First-principles data

Crystal & Space group & Case & Method & Remark & Result \\
\hline
K2SnAs2S6 & P-3 & - & r²SCAN and r²SCAN+rVV10 & - & low-frequency dielectric constant 10 \\
beryllium bromide & No. 72 & - & r²SCAN+rVV10 & - & Be phonon band center 461 cm^-1; Br phonon band center 113 cm^-1 \\
BaYSe2F & P4/mmm & electrons & HSE06 + spin-orbit coupling & - & Seebeck coefficient S at T = 600 K and doping concentration 1e+18 cm⁻³ -483 uV/K; Seebeck coefficient S at T = 600 K and doping concentration 1e+19 cm⁻³ -288 uV/K; Seebeck coefficient S at T = 600 K and doping concentration 1e+20 cm⁻³ -120 uV/K \\
Ag1 Cr1 F2 Te1 & No. 123 & T = 300 K & r²SCAN & metallic, and in good metals electrons carry most of the heat; the lattice part leaves out scattering by electrons, so may be too high & lattice thermal conductivity κ$_L$ in the a direction 12 W m-1 K-1; b-direction phonon thermal conductivity k$_{ph}$ 12 W m-1 K-1; κ$_L$ along c 1.9 W m-1 K-1 \\
LiZnN & F-43m & - & r²SCAN & without LO-TO splitting & highest Γ-point phonon frequency 482 cm^-1 \\
La1 O1 P1 Zn1 & No. 166 & - & r²SCAN & - & 298 K rms displacement ⟨u_c²⟩^(1/2) of lanthanum atoms 0.072 Å; u$_{rms}$ of La perpendicular to c at 298 K 0.069 Å; 298 K rms displacement ⟨u_c²⟩^(1/2) of zinc atoms 0.097 Å; u$_{rms}$ of Zn perpendicular to c at 298 K 0.093 Å; 298 K rms displacement ⟨u_c²⟩^(1/2) of phosphorus atoms 0.079 Å; u$_{rms}$ of P perpendicular to c at 298 K 0.078 Å \\
Pd5 Si1 Sn1 & No. 123 & - & PBEsol + spin-orbit coupling & - & Drude plasma energy 3.3 eV; root mean square electron velocity on the Fermi surface 0.67 ×10⁶ m/s; N_↑(E$_F$) + N_↓(E$_F$) 0.14 per eV per atom; total e–ph coupling constant 0.12; transport electron-phonon coupling constant 0.12; λ$_{tr}$-weighted median phonon energy 12 meV \\
ordered SiTe$_{0.5}$Se$_{1.5}$ & No. 8 & - & r²SCAN+rVV10 & - & formation energy relative to the convex hull 31 meV per atom; cohesive energy 3.74 eV atom⁻¹; crystallographic density D$_x$ 3.88 g/cm3; E$_{form}$ (SOC) -0.365 eV atom⁻¹ \\
Bi2GeSe4 & R3m & holes & HSE06 + spin-orbit coupling & - & maximum PF/τ at 300 K 6.6 ×10¹⁰ W/(m K² s); maximum PF/τ at 600 K 12 ×10¹⁰ W/(m K² s); maximum PF/τ at 900 K 15 ×10¹⁰ W/(m K² s) \\
Lu2Sn2O7 & Fd-3m & - & r²SCAN & - & phonon free energy at 50 K 64 meV per atom; phonon free energy at 100 K 62 meV per atom; phonon free energy at 200 K 51 meV per atom; phonon free energy at 298 K 33 meV per atom; phonon free energy at 600 K -60 meV per atom; phonon free energy at 1000 K -238 meV per atom \\
calcium metagermanate & No. 15 & T = 300 K & r²SCAN & - & phonon thermal conductivity (κ$_{ph}$) 4.9 W m-1 K-1; isotopically pure lattice thermal conductivity 4.9 W m-1 K-1; phonon thermal conductivity for a grain size of 100 nm 3.7 W m-1 K-1; thermal diffusivity α (lattice only) 2.1 mm²/s; volumetric heat capacity at constant volume 2.33 MJ/(m³ K); heat-capacity-weighted mean anharmonic linewidth relative to frequency (%) 1.9 \\
Cu3 Na1 O12 Ru4 & No. 204 & - & r²SCAN & - & Cu–O nearest-neighbor distance 1.90 Å; Ru–O nearest-neighbor distance 1.98 Å; Na–O nearest-neighbor distance 2.64 Å \\